Calculated properties

PBEsol+D3 run on BaMgO2 in P3121 (remark: without LO-TO splitting) finished: highest optical phonon frequency at Γ = 641 cm-1
PBEsol+SOC run on LiB (lithium monoboride) in P63/mmc, hexagonal (remark: without LO-TO splitting) finished: highest optical phonon frequency at Γ = 1403 cm-1
PBEsol run on Ga2GeTe in I-42d, tetragonal (remark: without LO-TO splitting) finished: highest optical phonon frequency at Γ = 287 cm-1
PBEsol run on In3Al2P2Sb3 in R3m (remark: without LO-TO splitting) finished: highest optical phonon frequency at Γ = 331 cm-1
PET-OMAD-S+D3(BJ) (machine-learned potential) run on Cs2TlCl3 in Immm, -1.5% biaxial strain in the (001) plane (remark: without LO-TO splitting) finished: highest optical phonon frequency at Γ = 152 cm-1
PET-OMat-S (machine-learned potential) run on B2CS in I-42d, tetragonal (remark: without LO-TO splitting) finished: highest optical phonon frequency at Γ = 1000 cm-1
GFN1-xTB (tight binding) run on fluorite-type CoSi2 in Fm-3m, +4.5% shear strain between [110] and [001] (remark: without LO-TO splitting) finished: highest optical phonon frequency at Γ = 344 cm-1
MACE-MPA-0 (machine-learned potential) run on Nb4MoCN4 in P3m1, trigonal (remark: without LO-TO splitting) finished: highest optical phonon frequency at Γ = 573 cm-1
PBEsol run on Ga2AsBi in I-42d, tetragonal (remark: without LO-TO splitting) finished: highest optical phonon frequency at Γ = 245 cm-1
PBEsol run on TlSbF6 in C2/m, -1% biaxial strain in the (001) plane (remark: without LO-TO splitting) finished: highest optical phonon frequency at Γ = 614 cm-1
PET-OMAD-S (machine-learned potential) run on In4GaAs4Sb in I-4m2 (remark: without LO-TO splitting) finished: highest optical phonon frequency at Γ = 232 cm-1
PET-OMAD-S (machine-learned potential) run on IrAgCs2Cl6 in P-3m1, trigonal (remark: without LO-TO splitting) finished: highest optical phonon frequency at Γ = 314 cm-1